near-interfacial interstitial C in a stack of nitrided SiO₂ on the polar faces of 4H-SiC (0.6 Å into the amorphous SiO2 from interface 2, the C face, (000-1), of 4H-SiC against nitrided SiO2, bonded to 1 N + 1 O + 1 Si at charge +2, bonded to 1 N + 1 O + 2 Si at charge -2) was studied in TASK (remark: one site in one model; shallow levels aren't counted; includes a wider rearrangement of the stack), where its equilibrium defect charge at E_F − E_V = 0, referenced to the 4H-SiC valence band equals 0.00 e and its thermodynamically stable charge state with the Fermi level at the 4H-SiC CBM equals -1 e.
Within HISS, interstitially incorporated H close to where the Al₂O₃ film meets the 4H-SiC(0001) substrate (interface 2, 4H-SiC(0001̄) (C face) against a-Al₂O₃, site 0.2 Å into the Al₂O₃, nearest neighbours 1 C for charge +1 and 1 C for charge -1) (remark: one site in one model; shallow levels aren't counted; includes a wider rearrangement of the stack) is found to have an equilibrium defect charge at E_F − E_V = 0, referenced to the 4H-SiC valence band of 1 e and a thermodynamically stable charge state with the Fermi level at the 4H-SiC CBM of -1 e.